DFT results

crystal & symmetry & case & method & result \\
\hline
C₁₀H₄F₂O₂Te & #62 & - & DSH & calculated band gap 5.3 eV \\
C₈H₂₆Al₂N₄ & #2 & +2% biaxial strain in the (001) plane & HSE06+D3 & lattice constant a 6.196 Å; lattice constant b 6.969 Å; lattice constant c 8.467 Å; density 1.134 g/cm³; mean distance to the nearest neighbour 1.180 Å; shortest distance from C to its first shell of neighbours 1.091 Å \\
Al3As2Sb & P31m & - & PET-OMat-S+D3(BJ) (machine-learned potential) & volume 25 Å³/atom \\
AgTiZn₂ & #225 & - & HSE06 & elastic constant C44 69.57 GPa; Poisson's ratio (Hill average) 0.328; longitudinal speed of sound in a polycrystal 4.649 km/s; transverse speed of sound in a polycrystal 2.350 km/s; elastic Debye temperature 314.9 K \\